{"compound": "the gas-phase protolysis Nb((CH3)3CN)(N(CH3)2)3 + N2H4 → Nb((CH3)3CN)(N(CH3)2)2(NH2NH) + HN(CH3)2", "method": "ωB97X-D3(BJ)", "length of the reacting Nb–N bond in the first reactant [angstrom]": 2.00, "MBO(Nb–N) for the reacting bond in the first reactant": 0.85, "first reactant's Hirshfeld charge on niobium [e]": 0.78, "r(H-N) for the reacting bond of reactant 2 [angstrom]": 1.02, "BO_Mayer(H–N) of the reacting bond in reactant 2": 0.99}
{"compound": "gas-phase ligand exchange Nb(N(CH3)2)5 + AlH(CH3)2 → NbH(N(CH3)2)4 + Al(N(CH3)2)(CH3)2", "method": "ωB97X-D3(BJ)", "length of the reacting Nb–N bond in the first reactant [angstrom]": 2.03, "MBO(Nb–N) for the reacting bond in the first reactant": 0.93, "first reactant's Hirshfeld charge on niobium [e]": 0.85, "r(Al-H) for the reacting bond of reactant 2 [angstrom]": 1.59, "BO_Mayer(Al–H) of the reacting bond in reactant 2": 0.94, "net atomic charge of Al in the second reactant from Hirshfeld analysis [e]": 0.55}
{"compound": "intermediate of the gas-phase ligand exchange Nb(N(CH3)2)5 + AlH(CH3)2 → NbH(N(CH3)2)4 + Al(N(CH3)2)(CH3)2", "system": "on the singlet surface, new bonds made with the old ones still present", "method": "ωB97X-D3(BJ)", "Nb-N internuclear distance for the bond broken in going from reactants to products [angstrom]": 2.35, "Mayer bond order of the Nb–N bond broken in the reaction": 0.37, "Al-H internuclear distance for the bond broken in going from reactants to products [angstrom]": 1.68, "Mayer bond order of the Al–H bond broken in the reaction": 0.49, "niobium–hydrogen distance for the bond that the reaction forms [angstrom]": 1.98, "Mayer bond order of the Nb–H bond formed in the reaction": 0.38}